Simulation summary

r²SCAN gives Ca3Pd9AuB2 [P-3m1] a formation enthalpy of -0.55 eV atom⁻¹.
r²SCAN gives Au5CuSc6 [Cmmm] a real part of the dielectric constant at a wavelength of 633 nm of -3.4 and an imaginary part of the dielectric constant at a wavelength of 633 nm of 6.1.
r²SCAN gives Au5GeLa6 [Immm] a bulk resistivity times mean free path along the axis where the product is largest of 23.8 ×10⁻¹⁶ Ω m².
r²SCAN gives BiO3PbRb [P21/m] an energy spacing of the two uppermost valence bands of 0.48 eV.
r²SCAN+U predicts that YFe2CmO6 [Pmc21] has an effective mass of electrons along the crystallographic c axis of 3.0 m0, an effective mass of electrons along the crystallographic b axis of 9.6 m0 and an effective electron mass in the a direction of 13 m0.
r²SCAN gives As4Hf2Ni3PdTi [Pm] an average volume per atom of 15.8 Å³/atom.
r²SCAN+rVV10 gives C14H15N5O4 [P-1] an energy above the convex hull of 326 meV/atom, a cohesive energy of 4.83 eV atom⁻¹ and a density of 1.50 g/cc.
r²SCAN+rVV10 gives CsPbCuS2 [P2/c] a V_zz(Cu) of -11.2 ×10²¹ V/m², an EFG asymmetry parameter η at the Cu site of 0.15, an abs(C_Q) for Cu of 59.4 MHz, a highest zero-field quadrupole resonance frequency of the Cu nuclei of 29.8 MHz, a V_zz(S) of -4.04 ×10²¹ V/m² and an EFG asymmetry parameter η at the S site of 0.38.